crystal, system, method, remark, "log10 of the net rate per site in s⁻¹, ignoring competing reactions (150 °C)", "log10 of the net rate per site in s⁻¹, ignoring competing reactions (250 °C)", "log10 of the net rate per site in s⁻¹, ignoring competing reactions (350 °C)", "log10 of the net rate per site in s⁻¹, ignoring competing reactions (450 °C)"
"methylated amorphous SiO2 (a model of SiOCH), with 2.8 Si-CH3 and 1.4 OH per nm²", "reaction O-H* + Ge2H6 → O-GeH2(GeH3)* + H2, 1.45 nm² cell, gas at 10 Pa", transition-state theory on ωB97M-V//r2SCAN+rVV10, r2SCAN+rVV10 missed its lab check on sticking probabilities; one patch of a glass that a learned potential made; the slab may have a lower form, -19.4, -15.7, -13.1, -11.2